Computed values

1. intermetallic TaPd₅Zn (P4/mmm): r²SCAN average net Bader charge per Ta atom 1.65 e, average net Bader charge per Pd atom -0.41 e, average net Bader charge per Zn atom 0.40 e
2. intermetallic Sr₂PdAu₃ (Pmm2): r²SCAN average net Bader charge per Sr atom 1.46 e, average net Bader charge per Pd atom -0.66 e, average net Bader charge per Au atom -0.75 e
3. intermetallic Rh₇Sn (Fm-3m): r²SCAN average net Bader charge per Rh atom -0.14 e, average net Bader charge per Sn atom 0.95 e
4. intermetallic La₂Pd₃ZnAl₄ (P-4m2): r²SCAN average net Bader charge per La atom 1.53 e, average net Bader charge per Pd atom -2.35 e, average net Bader charge per Zn atom -0.93 e, average net Bader charge per Al atom 1.23 e
5. L12 PdAu₃ (Pm-3m): r²SCAN average net Bader charge per Pd atom 0.08 e, average net Bader charge per Au atom -0.03 e
6. TbPtGe₂ (terbium platinum germanide) (Immm): r²SCAN average net Bader charge per Tb atom 1.64 e, average net Bader charge per Pt atom -1.35 e, average net Bader charge per Ge atom -0.15 e
7. ZnAlON (Pmc2₁): r²SCAN average net Bader charge per Zn atom 1.16 e, average net Bader charge per Al atom 2.51 e, average net Bader charge per O atom -1.60 e, average net Bader charge per N atom -2.07 e
8. Cs₂SrHg₂I₆ (cesium strontium mercury iodide) (C2/m): r2SCAN+rVV10 average net Bader charge per Cs atom 0.84 e, average net Bader charge per Sr atom 1.55 e, average net Bader charge per Hg atom 0.23 e, average net Bader charge per I atom -0.62 e
9. intermetallic MgZn₆Ga₂ (Immm): r²SCAN average net Bader charge per Mg atom 1.57 e, average net Bader charge per Zn atom -0.26 e, average net Bader charge per Ga atom -0.01 e
10. intermetallic LaRh₄Zn₈ (I4/mmm): r²SCAN average net Bader charge per La atom 1.53 e, average net Bader charge per Rh atom -0.76 e, average net Bader charge per Zn atom 0.19 e
11. RhGeTe (P21): r²SCAN average net Bader charge per Rh atom -0.40 e, average net Bader charge per Ge atom 0.37 e, average net Bader charge per Te atom 0.03 e
12. intermetallic Ti₃VRu₄ (Pmmm): r²SCAN average net Bader charge per Ti atom 1.45 e, average net Bader charge per V atom 1.07 e, average net Bader charge per Ru atom -1.36 e
13. Cs₃Am₂Cl₈ (cesium americium chloride) (P-1): r2SCAN+rVV10 average net Bader charge per Cs atom 0.87 e, average net Bader charge per Am atom 1.81 e, average net Bader charge per Cl atom -0.78 e
14. La2Pd3Al2 (Cmcm): r²SCAN average net Bader charge per La atom 1.49 e, average net Bader charge per Pd atom -1.83 e, average net Bader charge per Al atom 1.26 e
15. Sc2PtAg (P4/mmm): r²SCAN average net Bader charge per Sc atom 1.62 e, average net Bader charge per Pt atom -1.98 e, average net Bader charge per Ag atom -1.26 e
16. Ni3Pd5 (P4/mmm): r²SCAN average net Bader charge per Ni atom 0.32 e, average net Bader charge per Pd atom -0.19 e